{"formula": "rutile SnO2", "sg": "P42/mnm", "xc": "B3LYP", "calculated lowest direct band-gap energy E_dir [eV]": 3.183, "experimental value": "band gap = 3.62 eV (300 K)"}
{"formula": "triclinic C4H6O2Se2", "sg": "P-1", "case": "constrained to the C4H6O2S2 lattice", "xc": "RS-DDH+SOC", "calculated lowest direct band-gap energy E_dir [eV]": 3.527}
{"formula": "monoclinic Al2SSe2", "sg": "Cc", "case": "+1% [001] uniaxial strain", "xc": "DD-RSH-CAM", "calculated lowest direct band-gap energy E_dir [eV]": 4.163}
{"formula": "cinnabar (HgS)", "xc": "QSGW", "calculated lowest direct band-gap energy E_dir [eV]": 3.103, "experimental value": "band gap = 2.0 eV (hexagonal, 300 K)"}